monoclinic HfO$_2$, Cu$_{\mathrm{Hf}}$, charge +1, spin 1, about C1 symmetry, nucleus: Hf with 7 O at 2.06 to 2.17 Å, 4.44 Å from the atom with the most spin by r²SCAN on HSE06 geometries (remark: a lower, rearranged state exists; the ground state is unsure) => Voronoi spin population of the atom -0.017 electrons
interstitial F at the coincidence interface of B20 CoSi(001) with N-terminated TiN(111), one solute atom per 1.15 nm², matched at 6:15 surface cells, rotated by 0°, TiN strained by 1.5% and -2.4% by RPBE (remark: the same calculation in r2SCAN missed its lab check; an idealized interface, with no sites tried inside the TiN; the host has moments that may be an artifact; the interface was relaxed in a higher electronic state) => solute-induced change in the work of separation per solute atom in the Rice-Wang model, solute on the CoSi side after fracture (negative = embrittling) -3.00 eV
Ni3Si [Pm-3m], O migration by the interstitial mechanism, under 1 bar each of H2O and H2, as if the solution stayed dilute and no compound formed by r²SCAN + harmonic transition-state theory (remark: not checked against measurements) => base-10 logarithm of the permeability in atoms per meter per second at 100 °C -36.7, base-10 logarithm of the permeability in atoms per meter per second at 400 °C -11.2, base-10 logarithm of the permeability in atoms per meter per second at 800 °C 0.8
a-Al$_2$O$_3$ (7.2 OH/nm²), reaction [C11H19O2]* + Mo(CO)6 → [C11H19O2]Mo(CO)5* + CO at a full inhibitor layer of 2,2,6,6-tetramethyl-3,5-heptanedione (enol) (bound by Hthd + OH* → C11H19O2* + H2O; 1.8 per nm²), 1.11 nm² cell by HSE06-D3(BJ)//r²SCAN+rVV10 (remark: not checked against measurements; one patch of a glass that a learned potential made; the slab has a lower form) => transition-state energy referenced to the reactants at infinite separation 1.56 eV, energy barrier with respect to the adsorbed state 1.99 eV, ΔE, separated reactants → adsorbed products 0.94 eV, net reaction energy with reactants and products at infinite separation 1.15 eV